InSb₂S₄F [C2/m] was studied in HSE06 with spin–orbit coupling, where its undoped electrical conductivity over relaxation time along the best-conducting direction at 900 K equals 0.00010 ×10¹⁸ per Ω m s, its undoped σ/τ along the second-best conducting axis at 900 K equals 9e-05 ×10¹⁸ per Ω m s and its undoped σ/τ along the least conducting axis at 900 K equals 4.9e-05 ×10¹⁸ per Ω m s.

Cs₂LiNd(BO₃)₂ [Pbcm] (at 300 K) was studied in r2SCAN, where its intragranular κ_lat along the a axis (grain size 100 nm) equals 0.75 W/(m·K), its lattice thermal conductivity κL of an individual 100 nm crystallite along the b axis equals 0.80 W/(m·K) and its intragranular κ_lat along the c axis (grain size 100 nm) equals 1.1 W/(m·K).

Cu₂BeGeS₄ [I-42m] was studied in r2SCAN, where its electronic part of the relative permittivity (εel) equals 7.87, its ε_ion equals 2.11, its refractive index n equals 2.81, its n_max − n_min equals 0.157, its normal-incidence reflectance below the band gap equals 0.225 and its electronic polarizability volume equals 22.8 Å³ per formula unit.

RuGa3 [P42/mnm] was studied in HSE06 with spin–orbit coupling, where its conductivity-to-relaxation-time ratio (undoped, a direction, 600 K) equals 0.0031 ×10¹⁸ per Ω m s, its conductivity-to-relaxation-time ratio (undoped, a direction, 900 K) equals 0.076 ×10¹⁸ per Ω m s, its σcc/τ at zero doping and T = 600 K equals 0.0050 ×10¹⁸ per Ω m s and its σcc/τ at zero doping and T = 900 K equals 0.12 ×10¹⁸ per Ω m s.

Valence-band holes in Ca₆TeSe₅ [C2/m] was studied in HSE06 with spin–orbit coupling, where its Seebeck coefficient at 300 K and a carrier concentration of 1e+18 cm⁻³ equals 475 μV K⁻¹, its Seebeck coefficient at 300 K and a carrier concentration of 1e+19 cm⁻³ equals 281 μV K⁻¹, its Seebeck coefficient at 300 K and a carrier concentration of 1e+20 cm⁻³ equals 112 μV K⁻¹ and its Seebeck coefficient at 300 K and a carrier concentration of 1e+21 cm⁻³ equals 29 μV K⁻¹.

Ba8In8O19 [Cm] was studied in r2SCAN, where its Frohlich constant for electrons equals 2.05, its electron-polaron binding energy Eb equals 105 meV, its polaron mass for electrons equals 0.79 m_e and its effective longitudinal optical phonon frequency equals 50 meV.

Se2S [C2] was studied in r²SCAN+rVV10, where its average Se vibrational frequency ωav equals 130 cm^-1 and its average S vibrational frequency ωav equals 228 cm^-1.

Within r²SCAN with spin–orbit coupling, electrons in Rb2PtAs2 [Cmcm] (remark: The undoped crystal's own electrons and holes change the coefficient by 10 μV/K or more up to 10¹⁹ per cm³ at 600 K and up to 10²⁰ at 900 K, and the second set's often at heavier doping and lower temperature too. Those values hang on the gap, and on giving electrons and holes the same relaxation time. r2SCAN usually makes a gap too narrow. HSE06 gives these bands a gap of 1.15 eV) is found to have a peak relaxation-time-normalized power factor at 300 K of 29 ×10¹⁰ W/(m K² s), a peak relaxation-time-normalized power factor at 600 K of 54 ×10¹⁰ W/(m K² s) and a peak relaxation-time-normalized power factor at 900 K of 71 ×10¹⁰ W/(m K² s).